Computed values

CrLaGe3 (P6_3/mmc); r2SCAN; mass density 6.85 g/cc; formation energy with respect to competing phases 3 meV per atom; cohesive energy of the solid 4.31 eV per atom; electronic density of states at the Fermi level N(E_F) 0.27 per eV per atom
Sn3Nb2Ti3 (P6_3/mcm); r2SCAN; magnetic moment 0.00 μB/atom